According to r2SCAN+rVV10, the band of the symmetric O-C stretch of CH bonded to two O (one mode per cell) at the reacting site after the step O-Ru(C5H5)* + HCOOH → O-Ru(O2CH)* + CpH (earlier: RuCp2 binds at O-H and loses Cp as CpH) on alpha-cristobalite SiO₂ (101) surface carrying 4.9 × 10¹⁴ single silanols/cm² (1.6 nm² cell) (remark: not checked against measurements; the product may have lower forms) has an infrared intensity (per cell, field normal to the surface) of 14 km/mol.
According to DFT (PBEsol), the band of the bend of OH bonded to Si (mixed with the Si-O stretch of OH bonded to Si; motion of the slab's own bonds; 5 modes per cell) at the reacting site after the step O-H* + HfCl4 → O-HfCl3* + HCl on (111) face of silicon with one OH grafted onto each outermost silicon atom (1.2 nm² cell) (remark: not checked against measurements; an idealized termination; the product may have lower forms) has an infrared intensity (per cell, field normal to the surface) of 12 km/mol.
According to DFT (PBEsol), the band of the torsion of CH3 bonded to three Mo (one mode per cell) at the reacting site after the step OMe* → O* + CH3* (earlier: OMe is adsorbed alone) on bare Mo(110) (1.1 nm² cell) (remark: not checked against measurements; the product may have lower forms) has an infrared intensity (per cell, field normal to the surface) of 0.0 km/mol.
According to DFT (PBEsol), the band of the antisymmetric W-F stretch of F bonded to W (the higher in wavenumber of 2 such; 2 modes per cell) at the reacting site after the step O-WF5* + H2O → O-WF4(OH)* + HF (earlier: WF6 binds at O-H and loses F as HF) on amorphous InGaZnO4 with 6.9 OH per nm² (1.2 nm² cell) (remark: not checked against measurements; one small patch, and a learned potential made the glass; the product may have lower forms; less sure, as it couples to atoms that were held; rough, from few k-points) has an infrared intensity (per cell, summed over both in-plane directions) of 280 km/mol.